DFT results

HSE06 run on MgO (space group Fm-3m), Hg on Mg's site, charge +2, spin 1, about Oh symmetry, nucleus: Hg with 6 O at 2.15 to 2.16 Å, part of the defect and with the most spin finished: local spin population from Voronoi analysis = 0.392 electrons, net s-electron spin within the atom's projector augmented-wave sphere = -0.048 electrons, integrated p spin density inside the atomic PAW sphere = -0.050 electrons, d-orbital spin population in the atom's PAW sphere = 0.458 electrons
r²SCAN run on a-GaZnO (Ga:Zn = 5:1), O atom (bonded to 3 Ga; 3.03 Å from the defect) at an O vacancy holding one H (charge -1; as H on metal; the missing O was bonded to 3 Ga; nearest metals Ga at 1.5 Å, Ga at 1.5 Å, Ga at 1.8 Å, Ga at 3.3 Å and Ga at 3.5 Å) (remark: such values missed their lab check; a learned potential made the glass; metals trap two of the electrons) finished: ¹⁷O quadrupolar coupling constant C_Q = 3.80 MHz, asymmetry parameter of the nuclear quadrupole interaction = 0.20